## tungsten trisulfide (space group P4̄2₁m, no. 113)
PBE+D3(BJ) results
directionally averaged hole effective mass (harmonic mean): 0.961 m0

## In6AlGaSe8 (space group Amm2), on the lattice of In6AlGaTe8
DFT (PBE) results
directionally averaged hole effective mass (harmonic mean): 0.812 m0